Computed values

- HfNiPd (I4mm, tetragonal): SevenNet-0 (machine-learned potential) ΔE_f -0.61 eV per atom